Ga dangling bond with two As and one O back-bond near the Al2O3/cation-terminated In0.5Ga0.5As(001) interface, 0.5 Å into the In0.5Ga0.5As from interface 2, the lower cation-terminated (001) face of In0.5Ga0.5As against Al2O3, total charge 0, reaction: Ga• + H2S → Ga-SH + H by r2SCAN+rVV10 (remark: one path at one site in one model; the released atom ends up bonded, not free; not checked against measurements) => formation energy of the initial state from the neutral dangling bond and gas-phase H2S -0.56 eV, transition-state energy relative to the isolated neutral dangling bond and gas-phase H2S 0.34 eV